First-principles data

r2SCAN on HSE06 geometries run on 4H-SiC, C_Si-C_i, 4H polytype, charge +1, spin 1/2, on the quasi-cubic site of Si, about Cs symmetry, nucleus: C with 3 C at 1.40 to 1.52 Å, part of the defect and with the most spin (remark: in a test radical the isotropic part was over 25% off the all-electron value) finished: carbon-13 contact hyperfine coupling = 163 MHz, dipolar ¹³C hyperfine coupling constant T (A∥ = a_iso + 2T) = 67.5 MHz